Calculated properties

## CsYMnBr$_{6}$ (No. 149), (11-20) surface, 10.5 Å film
r2SCAN+rVV10 results
ionization potential: 6.26 eV

## IrP2 (P21/c), (010) surface, 5.8 Å film
HSE results
ionization potential: 5.63 eV

## Fr$_{2}$RbNbTe$_{4}$ (No. 121), (100) surface, 13.8 Å film
BEEF-vdW results
remark: doubtful: the cells may differ in a second way, such as a distortion that only some of them made, so their differences needn't come from the stated change
ionization potential: 4.96 eV

## potassium peroxide (No. 64), (110) surface, 9.6 Å film
GGA-PBEsol results
ionization potential: 2.33 eV

## PH$_{4}$I (No. 129), sheet, 2 layers
HSE06+D3 results
ionization potential: 7.25 eV

## Ta2WMoO11 (R3m), sheet, 2 layers
TPSS results
remark: doubtful
ionization potential: 8.96 eV

## CsNa2Bi (P-3m1), (0001) surface, 11.4 Å film
HSE results
ionization potential: 1.58 eV

## CsMnInCl$_{6}$ (No. 149), (11-20) surface, 13.1 Å film
GGA-PBEsol results
ionization potential: 5.85 eV

## cadmium germanium nitride (No. 122), (110) surface, 8.6 Å film
HSE results
ionization potential: 6.15 eV

## Al$_{2}$BAs$_{3}$ (No. 44), (010) surface, 22.8 Å film
LDA results
ionization potential: 4.79 eV

## Mg2Cd3Se3Te2 (R3m), (11-20) surface, 4.4 Å film
r²SCAN results
ionization potential: 6.05 eV

## ZrPt$_{4}$S$_{5}$Se$_{5}$ (No. 8), sheet, 1 layer
rVV10 results
remark: doubtful
ionization potential: 5.85 eV

## BaBePH (No. 156), (11-20) surface, 6.0 Å film
rVV10+SOC results
ionization potential: 3.76 eV

## Bi$_{2}$Se$_{2}$Te (No. 160), sheet, 3 layers
r2SCAN+D3(BJ) results
remark: doubtful
ionization potential: 4.69 eV

## ScSH (No. 187), (11-20) surface, 5.2 Å film
WC results
ionization potential: 4.50 eV

## vacancy-ordered double perovskite rubidium hafnium chloride, (111) surface, 5.8 Å film
GGA-PBEsol results
ionization potential: 6.96 eV

## CaPb2Br6 (C2/m), sheet, 2 layers
LDA results
ionization potential: 7.09 eV

## HgZn3S3Se (R3m), (11-20) surface, 3.9 Å film
r²SCAN results
ionization potential: 6.14 eV

## CsCNSe (No. 62), (100) surface, 12.1 Å film
r²SCAN results
ionization potential: 5.56 eV

## Na$_{2}$PtI$_{6}$ (No. 148), sheet, 1 layer
r2SCAN+D3(BJ) results
ionization potential: 6.60 eV

## La2Zr2O5Te2 (I4/mmm), (101) surface, 12.2 Å film
r2SCAN+D3(BJ)-ATM results
ionization potential: 3.36 eV

## TlCrVI$_{6}$ (No. 149), (11-20) surface, 14.2 Å film
r²SCAN results
ionization potential: 5.26 eV

## tolbachite (copper(II) chloride) (No. 12), sheet, 3 layers
LDA results
ionization potential: 6.85 eV

## BaMgO$_{2}$ (No. 62), (010) surface, 6.9 Å film
HSE results
remark: doubtful: the cells may differ in a second way, such as a distortion that only some of them made, so their differences needn't come from the stated change
ionization potential: 5.49 eV